With SevenNet-0 (machine-learned potential), we obtain for ordered In0.75Al0.25N (space group #6) a volume of 14.6 Å^3/atom. With r²SCAN+SOC, we obtain for a neutral Si vacancy (next to 2 Ge, 3 Si and 5 W) in W2MoGe2Si4 (space group Cm) (27-atom cell) a mean density of states in a window of roughly ±0.4 eV centred on EF of 0.328 states/eV per atom. With DFT-r2SCAN, we obtain for a P substitutional on S in stannite SnCdCu2S4 (1 of 16 replaced) a lattice constant a of 5.567 Å, a unit cell dimension c of 10.95 Å, a doped-site bond distance d_avg, averaged over the 4 nearest neighbours of 2.359 Å and a relative change in volume per atom of 0.106 %. Calculations on ZrNb5CN5 (space group P3m1) with MS2 yield a mean density of states in a window of roughly ±0.4 eV centred on EF of 0.275 states/eV per atom.